DFT results

compound  symmetry  theory  remark  result
tetragonal FePt2Au  No. 123  PBEsol  not the ground state  ρ_calc 17.98 g/cm3; avg. NN distance rNN 2.745 Å; a-axis lattice constant 3.942 Å; length of lattice vector c 3.822 Å; average Au-site bond length (12 nearest neighbors) 2.759 Å
In3Na5O4  C2/m  PBE  -  ρ_calc 3.871 g/cm3; avg. NN distance rNN 2.269 Å; a-axis lattice constant 8.451 Å; lattice parameter b 8.525 Å; length of lattice vector c 6.516 Å; conventional-cell β 106.9 °